DFT results

Calculations on the reaction Ir(CH2CHCH2)(CO)2* → Ir(CO)2* + CH2CHCH2* on Ir(100) with RPBE//rev-vdW-DF2 yield an activation barrier from the adsorbed reactant of 0.23 eV.
Calculations on the reaction Rh(C2H4)2(Cp)* → Rh(C2H4)2* + (Cp)* on Rh(111) precovered with 1.3 (Cp) per nm² (periodic surface cell of 1.57 square nanometres) with RPBE//rev-vdW-DF2 (remark: the path may rise further; only an estimate, as no saddle converged; the reactant is unbound in this method, so this means little) yield an activation barrier from the adsorbed reactant of 0.50 eV.
Calculations on the reaction (CH3)2NNH2* → N(CH3)2* + NH2* on Mo(110) precovered with 2.3 (Cp) per nm² (1.75 nm² cell) with optB88-vdW//rev-vdW-DF2 (remark: the same calculation in rev-vdW-DF2 missed its lab check on clean surfaces' barriers) yield an activation barrier from the adsorbed reactant of 0.19 eV.
Calculations on RuH2(PF3)4* → RuH2(PF3)3* + PF3* on Ru(0001) precovered with 7.5 O atoms/nm² (periodic surface cell of 1.59 square nanometres) with rev-vdW-DF2 (remark: this method missed its lab check on clean surfaces' barriers; an adsorbed state may be short-lived; it may split as it lands; an earlier saddle may be higher; further bonds break past the saddle) yield an activation barrier from the adsorbed reactant of 0.23 eV.